* titanium disulphide in P21/m: PBE net magnetic moment 0.00 μB/atom
* α-PbO2-type magnesium dihydride: r2SCANh net magnetic moment 0.00 μB/atom
* SnHg3ZrTe in P4/nmm: r2SCAN net magnetic moment 0.00 μB/atom
* MnClF2 in P4/mmm: r2SCAN net magnetic moment 1.00 μB/atom
* lithium cobalt dioxide in Pna21: r2SCAN+U net magnetic moment 0.00 μB/atom
* CuZn2GaSe4 in I-4: r2SCAN+rVV10 net magnetic moment 0.00 μB/atom
* Os2HoB2 in Fddd: PBE (remark: 4f moments left out) net magnetic moment 0.00 μB/atom
* CuCoSe2Br4 in Cc: r2SCAN+rVV10 net magnetic moment 0.00 μB/atom
* Tl2Sn2Te3 in I213: r2SCAN+rVV10 net magnetic moment 0.00 μB/atom
* ferric niobate in C2/m: r2SCAN+rVV10 net magnetic moment 0.00 μB/atom
* SnGe4Te5 in R3m: PBEsol net magnetic moment 0.00 μB/atom
* Al3Zr2 in Fdd2: r2SCAN net magnetic moment 0.00 μB/atom
* La9Ni in P-6m2: PBE net magnetic moment 0.00 μB/atom
* RbBaTa2S6 in P-3m1: r2SCAN net magnetic moment 0.00 μB/atom
* Mn3Te4O12 in P-1: r2SCAN+U net magnetic moment 0.00 μB/atom
* Al5Co5Fe2Ti2 in R-3m: r2SCAN net magnetic moment 0.00 μB/atom
* K2NaLaSb2 in P-4m2: r2SCAN net magnetic moment 0.00 μB/atom
* WCs2NF5 in I4mm: r2SCAN net magnetic moment 0.00 μB/atom
* Be3Mn2Ge in P63/mmc: r2SCAN net magnetic moment 0.00 μB/atom
* ErPdAl2 in Cmcm: PBE (remark: 4f moments left out) net magnetic moment 0.00 μB/atom
* elemental antimony in I-43d: PBE net magnetic moment 0.00 μB/atom
* K4CdO2F2 in I4/mmm: r2SCANh net magnetic moment 0.00 μB/atom
* LiSbSi2O6 in Cc: r2SCAN net magnetic moment 0.00 μB/atom
* VMnMgTe3 in P-6m2: r2SCAN+rVV10 net magnetic moment 0.00 μB/atom